Computed values

The band of the antisymmetric Si-C stretch of CH3 bonded to Si (mixed with the symmetric Si-N stretch of NH bonded to two Si; the higher in wavenumber of 2 such; one mode per cell) at the reacting site after the step N-H* + SiMe3(NMe2) → N-SiMe3* + HNMe2 on α-cristobalite SiO2(101) with 4.9 NH2 per nm² (1.6 nm² cell) was studied in GGA-PBEsol (remark: not checked against measurements; one of several forms of this termination; the product may have lower forms; rough, from few k-points), where its total in-plane IR intensity per cell (both components added) equals 25 km/mol. Within GGA-PBEsol, the band of the N-H stretch of hydrogen-bonded NH2 bonded to Si (one mode per cell) at the reacting site after the step N-HfCl2(NH2)* + NH3 → N-HfCl(NH2)2* + HCl (earlier: HfCl4 binds at N-H and loses Cl as HCl, then NH3 replaces the grafted group's Cl with NH2, releasing HCl) on β-phase Si3N4 (0001) surface with areal densities of 6.0 NH2/nm² and 6.0 NH/nm² (in-plane cell area of 1.5 nm²) (remark: not checked against measurements; the product may have lower forms; rough, from few k-points) is found to have a total in-plane IR intensity per cell (both components added) of 1500 km/mol.